Compound, Symmetry, Case, Method, Remark, Highest phonon wavenumber at q = 0 (without LO–TO splitting) [cm^-1]
GeSSe, "P3m1, #156", -, PET-MAD-S 1.6+D3(BJ) (machine-learned potential), without LO-TO splitting, 364
Y2Sc5GaN8, "P4/mmm, #123", under biaxial strain of -1% in the (001) plane, PBEsol, without LO-TO splitting, 617